Simulation summary

Cs₂ScBr₅ (cesium scandium bromide) (P4/mmm) was studied in MS0 (remark: doubtful), where its hole eff. mass (directional harmonic avg.) equals 1.445 m_0. Within r²SCAN, ZrAg₃KSe₂S₂ (Cmm2) is found to have a hole eff. mass (directional harmonic avg.) of 0.914 m_0. α-B was studied in GLLB-SC, where its hole eff. mass (directional harmonic avg.) equals 0.288 m_0. Experimentally, B (β-rhombohedral, R-3m) has a hole mass of 1.8 m_e. Within SCAN, pyrochlore-type Sc₂Si₂O₇ is found to have a hole eff. mass (directional harmonic avg.) of 1.409 m_0.